First-principles data

TASK predicts that a Si vacancy near the interface of SiO2 on 4H-SiC(11-20) (2.3 Å into the 4H-SiC from interface 1, at a site bonded to 4 C) (remark: one site in one model; the defect moves or rebonds away from this site; a broken-symmetry spin state; the same calculation in HSE06 missed its lab check) has a U_eff (q = -1) of -0.84 eV.